First-principles data

[r²SCAN] LaNiAm2O6 in P2/m, monoclinic: density = 9.55 g cm⁻³, energy above the convex hull of competing phases = 61 meV per atom, crystal binding energy relative to isolated atoms = 5.87 eV atom⁻¹, DOS(EF) = 0.49 per eV per atom